Calculated properties

## diamond cubic silicon [Fd3̄m, #227], (C_{Si} + Sb_{Si}) complex, charge 0, spin 1/2, about C3v symmetry, nucleus: Si with 1 C at 1.94 Å and 3 Si at 2.36 to 2.41 Å, 1.94 Å from the atom with the most spin, mean of 3 alike
r2SCAN on HSE06 geometries results
remark: the isotropic part lacks core polarization
Fermi-contact hyperfine coupling a for silicon-29: 11.4 MHz
b(²⁹Si) (A∥ = a + 2b): -0.60 MHz

## Al(111) with In in a quarter of its top layer
r2SCAN+rVV10 results
remark: the added element's arrangement is assumed
workfunction: 4.18 eV

## trisilylamine adsorbed on bare monoclinic ZrO2(-111), molecularly adsorbed at 0.75 per nm²
rev-vdW-DF2//r2SCAN+rVV10 results
remark: not checked against measurements; at best metastable, as a reacted form is lower in r2SCAN+rVV10
adsorbate binding energy Eb (more negative = stronger binding): -1.26 eV

## InGaZnO₄ (amorphous), In atom (bonded to 5 O and 1 H; to 6 O without the defect; 2.06 Å from the defect) (the higher in coupling of 2 such) at an O vacancy holding two H (charge 0; as two H on metals; the missing O was bonded to 3 In and 1 Ga; nearest metals Ga at 1.7 Å, In at 2.1 Å, In at 2.3 Å, In at 2.6 Å and Zn at 3.4 Å)
LAK on r2SCAN geometries results
remark: such values missed their lab check, which had only other elements; a learned potential made the glass; the sign means little, as η is near 1
¹¹⁵In quadrupole coupling C_Q (eQV_zz/h): 107 MHz

## elementary step TiI₄* + H* → TiI₃* + HI* on TiSi(210) with Si termination (b < c < a setting)
rev-vdW-DF2 results
remark: this method puts whole depositions too far uphill
reaction energy for separately adsorbed reactants and products: 1.00 eV

## HfO₂:Yb (Pca2₁, 12.5% cation-site substitution, 3.12% of O sites vacant for charge balance), fully relaxed, single Hf₂₈Yb₄O₆₂ SQS
PBEsol results
remark: not checked against measurements
unit-cell parameter a: 5.231 Å
cell length b: 5.048 Å
c-axis lattice constant: 5.095 Å

## rutile titanium dioxide, (V_{O} + V_{Ti}) complex, charge -1, spin 1/2, about C1 symmetry, nucleus: O with 3 Ti at 1.95 to 1.98 Å, 2.45 Å from the atom with the most spin
r2SCAN on HSE06 geometries results
remark: this charge is never the stable one; in a test radical the isotropic part was over 25% off the all-electron value
¹⁷O hyperfine coupling (Axx + Ayy + Azz)/3: -28.9 MHz
¹⁷O axial hyperfine parameter b with A∥ = a + 2b: -21.4 MHz

## amorphous In-Ga-Zn-O (In:Ga:Zn = 10:1:1), Zn atom (bonded to 4 O; 2.16 Å from the defect) at an O vacancy holding one H (charge +1; as H on metal; the missing O was bonded to 2 In, 1 Ga and 1 Zn; nearest metals In at 2.1 Å, Zn at 2.2 Å, In at 2.2 Å, Ga at 2.4 Å and In at 3.6 Å)
r²SCAN results
remark: such values missed their lab check; a learned potential made the glass
⁶⁷Zn NMR quadrupolar coupling parameter C_Q: 32.9 MHz
electric-field-gradient (EFG) asymmetry η: 0.26

## tungsten (W) [Im3̄m, #229], Sᵢ
PBEsol + defect scattering theory results
remark: spin-orbit coupling would change it
dilute-limit defect resistivity per at.%: 15.2 μΩ cm per at.%

## the second transition state in the aqueous oxidation of the Si-Ge bond of Si(GeH3)(OH)2-GeH3 (a cluster model of SiGe) by HOCl, 3 further explicit waters, etchant at 1 mol/L, multistep oxidation; at this point: Ge-O forms, Si-Ge breaks and O-Cl breaks
ωB97M-V/SMD//B3LYP-D4 results
WBI of the Si–Ge bond to the leaving group: 0.74
central Si atomic charge (IAO): 1.24 e
partial charge on the leaving germanium from intrinsic atomic orbital analysis: 0.14 e

## C₇H₆O₂ in water, singlet, protonated at carboxyl O; ligand, in any protonation state: benzoate
B3LYP-D4/C-PCM with no outer waters results
harmonic wavenumber of the highest-frequency mode: 3710 cm⁻¹

## amorphous HfF4, reaction Hf(acac)3* + F* + Hacac(g) → Hf(acac)4* + HF(g) at a top Hf atom (originally bonded to 6 F), 1.39 nm² cell
ωB97M-V//r2SCAN+rVV10 results
remark: not checked against measurements; a state may be metastable; crowded by its periodic images; includes a rearrangement of the surface; one site of one small amorphous model
reaction energy of the ligand's uptake: 0.79 eV

## gaseous TaCl3(OMe), name: trichloro(methoxo)tantalum
binary-encounter-Bethe (BEB) theory on Hartree-Fock orbitals with an ωB97M-V threshold results
remark: not checked against measurements; Hartree-Fock's electronic state may differ from DFT's
total ionization cross section at an incident electron energy of 8 eV: 0.0714 Å²
total ionization cross section at an incident electron energy of 10 eV: 0.304 Å²
total ionization cross section at an incident electron energy of 12 eV: 0.509 Å²
total ionization cross section at an incident electron energy of 15 eV: 1.91 Å²
total ionization cross section at an incident electron energy of 20 eV: 5.86 Å²
total ionization cross section at an incident electron energy of 30 eV: 11.4 Å²

## amorphous Si3N4 with 4.3 NH2 and 4.3 NH per nm², reaction N-[C3H7Cl2Si]* + Ru(EtCp)2 → N-Ru(EtCp)* + [C3H7Cl2Si]EtCp (Ru(EtCp)2 = bis(ethylcyclopentadienyl)ruthenium) at a full inhibitor layer of trichloro(propyl)silane (bound by Si(nPr)Cl3 + H* → SiC3H7Cl2* + HCl; 2.6 per nm²), less one molecule per cell,, 1.16 nm² cell
HSE06-D3(BJ)//r2SCAN+rVV10 results
remark: not checked against measurements; its edge-sharing tetrahedra may be unusually reactive; one patch of a glass that a learned potential made; the separated products may be too high; the slab has a lower form
ΔE_rxn (separated reactants → separated products): 3.28 eV

## F⁻-induced Si–N bond scission in the SiCN model cluster Si(NH₂)₃-NHCH₃ in water, 1 M etchant, 3 more waters treated explicitly, associative channel
ωB97M-V/SMD//B3LYP-D4 results
remark: this method missed its lab check; ωB97M-V's Si-N barriers are far below those from measured etch rates
gas-phase electronic term ΔE‡_gas of the Gibbs energy of activation at 25 °C: -34.9 kJ mol⁻¹
continuum solvation correction ΔΔG_solv to the free-energy barrier at 25 °C: 29.8 kJ mol⁻¹
ΔZPE term of the free-energy barrier ΔG‡ at 25 °C: 16.3 kJ mol⁻¹
ΔH_therm contribution to ΔG‡(25 °C): -6.9 kJ mol⁻¹
−TΔS‡ at 25 °C: 69.3 kJ mol⁻¹

## rock-salt NbC [Fm-3m], r2SCAN structure
r²SCAN results
⟨vF⟩: 8.58 ×10⁵ m/s

## CO adsorbed on Rh(111) precovered with 9.9 CO per nm², 1.01 nm² cell
rev-vdW-DF2 results
shortest C-Rh distance (adsorbate C, surface Rh): 1.86 Å
C–O bond length in the adsorbate: 1.15 Å

## Ir(allyl)(g) + e⁻ → Ir(g) + allyl⁻(g)
PBE0-D3(BJ)//ωB97X-D3(BJ) results
remark: not checked against measurements; includes a large, rough spin-orbit shift
thermochemical threshold Eth(0 K): 2.60 eV

## Ta(NH₂)F₅* decomposition to TaF₅* and NH₂* over the N-terminated (101̄1) facet of epsilon-TaN
r2SCAN+rVV10//rev-vdW-DF2 results
remark: the same calculation in rev-vdW-DF2 missed its lab check; a bond is so stretched that an adsorbate may be little more than its pieces; the barrier may be far too high, as the path may not begin at the reactant's lowest pose
transition-state energy relative to the adsorbed reactant: 1.23 eV

## BH₂N(CH₃)₂(a) → N(CH₃)₂(a) + BH₂(a) on the molybdenum (111) surface
harmonic transition-state theory on optB88-vdW//rev-vdW-DF2 results
remark: the same calculation in rev-vdW-DF2 missed its lab check on barriers
log10 k_fwd (s⁻¹) at 200 °C: 8.0
log10 k_fwd (s⁻¹) at 300 °C: 9.0
log10 k_fwd (s⁻¹) at 400 °C: 9.7
log10 of the reverse rate constant in s⁻¹ at 300 °C, per site at unit coverages: 5.2
log10 of the probability of reaction per surface impingement from the gas at 300 °C: 0.0

## interstitial oxygen in amorphous indium gallium oxide (In:Ga = 1:1), site relaxing to a peroxide at q = 0, first O: d(O–Ga) = 1.93, 1.94 Å, second O: d(O–Ga) = 1.98 Å, d(O–In) = 2.15 Å
HSE06 (relaxed in HSE06) results
remark: a learned potential made the glass; not checked against measurements, and a related check on crystals missed; one site in one model; includes a lasting rearrangement of the glass
effective Hubbard correlation energy U of the defect: -0.25 eV

## decomposition NH₃* → NH₂* + H* over Si-terminated IrSi(011), indexed with b < a < c
RPBE//rev-vdW-DF2 results
transition-state energy relative to the adsorbed reactant: 0.81 eV
transition-state energy relative to the gas-phase reactant: -0.02 eV

## aqueous [SiO(OH)3]⁻, tetrahedral, singlet
ωB97M-V/SMD//B3LYP-D4 with no outer waters results
intrinsic atomic orbital partial charge on silicon: 1.86 e
mean partial charge per coordinated hydroxide in the intrinsic atomic orbital basis: -0.54 e
IAO charge q(O) of the oxo group: -1.24 e
intrinsic atomic orbital (IAO) charge of the most positive hydrogen: 0.410 e

## the gas-phase dissociative electron attachment e⁻ + SeF → Se⁻ + F
CCSD(T)//ωB97X-D3(BJ) results
remark: not checked against measurements
thermochemical threshold Eth(0 K): 1.41 eV

## H-precovered 4H-SiC(0001̄) surface with bilayer steps, bare only where the reaction needs open sites, reaction H2(g) + Cl* → H* + HCl(g) (exchange with a surface group; the two bonds swap partners) at a surface Si atom at a step's edge, H bonded to a neighbouring Si, A = 2.62 nm² per cell
transition-state theory on HSE06-D3(BJ)//r2SCAN+rVV10 results
remark: not checked against measurements
log10 of the number of barrier crossings per second per free site from the gas at 1 Torr, 1100 °C: -4.3
log10 of the number of barrier crossings per second per free site from the gas at 1 Torr, 1350 °C: -2.8
log10 of the number of barrier crossings per second per free site from the gas at 1 Torr, 1600 °C: -1.7

## Ru at the coincidence interface of Cu(111) with bcc Ta(110), one solute atom per 0.78 nm², matched at 14:10 surface cells, rotated by 10.2°, Ta strained by 3.1% and -2.7%
RPBE results
remark: not checked against measurements; an idealized interface, with no sites tried inside the Ta
solute segregation energy to the lowest-energy site from a substitutional site in bulk Cu (negative if bound): -1.18 eV

## polar orthorhombic (Pca21) HfO2 with La on 12.5% of the cation sites, Ti on 6.25% of the cation sites and compensating vacancies on 3.12% of the O sites, stress-free, one quasi-random Hf26La4Ti2O62 cell, uniform polarization reversal with oxygen crossing the cation planes, through Pbcm
r2SCAN+rVV10 results
remark: the polar phase is strongly distorted; includes an atom's hop to another site
average anion displacement during polarization switching, measured against the cations: 0.887 Å
effective anion charge averaged over the switching path: -2.02 e

## amorphous In-Ga-Zn-O (In:Ga:Zn = 1:1:4), O atom (bonded to 4 Zn; 2.93 Å from the defect) at interstitial H (charge -1; as H on metal; nearest metals Zn at 1.7 Å, Zn at 1.8 Å, Zn at 2.2 Å, Zn at 2.7 Å and Zn at 2.9 Å)
r²SCAN results
remark: not checked against measurements; a learned potential made the glass; usually not the lowest form at this charge; without the cell's charged background, about 0.2 eV higher per unit of positive charge; with the core hole its sign may differ
O 1s binding energy shift without final-state effects, relative to the O average in the defect-free film: 0.04 eV
initial-state O 1s core-level binding energy shift relative to the same atom in the defect-free structure: -0.20 eV

## Gd-doped monoclinic HfO₂ (P21/c) with Gd on 12.5% of cation sites and charge-compensating vacancies on 3.12% of O sites, epitaxially strained to the (111) plane of the polar phase at +2% biaxial strain, in its own lowest-energy orientation, single Hf₂₈Gd₄O₆₂ SQS
r2SCAN+rVV10 results
effective number of nearest neighbors of Gd: 6.7
average bond length of Gd: 2.308 Å
effective number of nearest neighbors of Hf: 6.5
average bond length of Hf: 2.118 Å
effective number of nearest neighbors of O: 3.3
average bond length of O: 2.129 Å

## 2×1-reconstructed Si₀.₅Ge₀.₅(100) surface, one F per dimer atom, etch step F(g) → F (on the site's own Si), with the surface's Ge-Si (the named bond) parted (the first reaction of F• near the Si-Ge dimer bond of (*Ge)2(*GeF)SiF), one Si at the site coordinated before the step to F at 1.59 Å and Ge at 2.38, 2.39 and 2.46 Å, 1.22 nm² simulation cell
HSE06-D3(BJ)//r2SCAN+rVV10 results
remark: this method missed its lab check on barriers; a barrierless path may exist; a lower path may exist; another bond may react more easily; its electronic state is in doubt; one random arrangement of the alloy; semilocal DFT tends to lower or remove radicals' barriers; the etchant has already bound at the start; the saddle may be that of another motion
Ea from the initial state of the path: 0.45 eV
transition-state energy relative to the separated reactants: -2.10 eV

## amorphous In-Ga-Zn oxide (In:Ga:Zn = 2:1:2), O atom (bonded to 3 In and 1 Zn at 1.88 to 2.38 Å), defect-free, quenched sample 2
HSE06 on r2SCAN geometries results
remark: such values missed their lab check; a learned potential made the glass
electric quadrupole coupling constant C_Q of the O-17 nucleus: 3.49 MHz

## polar orthorhombic (Pca21) ZrO2 with La on 6.25% of the cation sites and compensating vacancies on 1.56% of the O sites, (001) film at +3% biaxial strain, one quasi-random Zr30La2O63 cell, single domain, axis 1 the long one and 3 along the polarization as counted from fluorite
LDA results
remark: not checked against measurements
elastic constant C44: 74 GPa
elastic constant C55: 53 GPa
elastic constant C66: 81 GPa